Calculated properties

CeAgCuGe2 (I-4m2), (100) surface, 4.2 Å film
functional: DFT (PBE)
WF: 3.84 eV

CoPtNi, (001) film, about 13 Å thick ({0001} on the underlying hexagonal axes), with Au for the outermost Pt
functional: PW91
WF: 5.11 eV

(100) SrLaBi surface (I4/mmm, #139), 7.3 Å film
functional: DFT (PBE)
WF: 2.84 eV

(11-20) NbSiC₂ surface (R3m, #160), 9.6 Å film
functional: DFT (PBE)
WF: 3.94 eV

Cu₂Sb, (001) film, about 12 Å thick, with Pb for the outermost Sb
functional: r2SCAN meta-GGA
WF: 4.11 eV

GeSe₂, sheet
functional: DFT-LDA
WF: 5.80 eV

(100) PdPtSi₂ surface (Pmn2₁, #31), 7.2 Å film
functional: r2SCAN meta-GGA
WF: 4.87 eV

(11-20) MoSiC₂ surface (R3m, #160), 9.3 Å film
functional: DFT (PBEsol)
WF: 4.51 eV

Cu (Fm-3m), (111) surface, 4.1 Å film
functional: PBEsol+D3(BJ)
WF: 4.86 eV
measured: work function = 4.89 eV (fcc, single crystal, (111) face)

TiGeSi (C2/c), (001) surface, 10.9 Å film
functional: DFT (PBE)
WF: 3.92 eV

(100) orthorhombic PtSi surface, 8.4 Å film
functional: DFT (PBEsol)
WF: 5.01 eV
measured: PtSi (Pnma): work function = 5.4 eV (300 K)

ZrVS₄, sheet
functional: r²SCAN+rVV10
WF: 6.17 eV